{"formula": "F2 adsorbed on bare Rh(111)", "case": "coverage 1.01 per nm², reacted: split into 2 × F (on Rh), 1 F-F bond opened", "xc": "RPBE", "minimum F-Rh distance between adsorbate F and surface Rh [Å]": 2.26}